DFT results

r²SCAN gives tantalum vanadium oxide (TaVO₅) (space group P2₁/m) (+3% biaxial strain in the (010) plane) a hole mass (harmonic mean over directions) of 2.689 m_e, an energy relative to the unstrained cell of 16.43 meV/atom and a mean in-plane stress, positive in tension of 6.449 GPa.

GGA-PBEsol predicts that scandium niobate (space group P2₁) has a shear modulus (Hill average) of 92.75 GPa, a Young's modulus (Hill average) of 240.7 GPa, a Poisson's ratio (Hill average) of 0.297, a longitudinal speed of sound in a polycrystal of 7.872 km/s and a transverse speed of sound in a polycrystal of 4.227 km/s.

GGA-PBE gives the Pt-Fe compound Pt₃Fe (space group P4/mmm) (+3.6% biaxial strain in the (001) plane, other dimensions held) a mean distance to the nearest neighbour of 2.806 Å, a shortest distance from Pt to its first shell of neighbours of 2.806 Å and a longest distance from Pt to its first shell of neighbours of 2.870 Å.

GGA-PBEsol gives chromium gallium arsenide (Cr₂GaAs) (space group P2₁) (+4.5% shear strain between [100] and [010]) a density of states within about 0.2 eV of the Fermi level of 0.929 states/eV per atom, a spin polarisation near the Fermi level of 22.20 %, a largest spin moment on one atom of 1.258 μB, an energy relative to the unstrained cell of 7.787 meV/atom and a shear stress of 4.211 GPa.

rigid-ion Morse (force field) gives cubic STO (-1% uniaxial strain along [110]) an energy relative to the unstrained cell of 0.980 meV/atom and a uniaxial stress, positive in tension of -2.617 GPa.

GGA-PBEsol gives scandium tantalum niobium oxide (Sc₂TaNbO₈) (space group P2) a calculated band gap of 3.69 eV.

SevenNet-l3i5 (machine-learned potential) predicts that lead magnesium tin sulfide (Pb₃MgSnS₅) (space group I4mm) (+1% biaxial strain in the (100) plane) has a volume of 25.6 Å³ per atom.

LDA predicts that hafnium tungsten oxide (HfWO₅) (space group Pmn2₁) (-1% biaxial strain in the (010) plane) has a lattice constant a of 3.773 Å, a lattice constant b of 3.891 Å, a lattice constant c of 12.99 Å, a density of 7.699 g/cm³, a mean distance to the nearest neighbour of 1.879 Å and a shortest distance from W to its first shell of neighbours of 1.775 Å.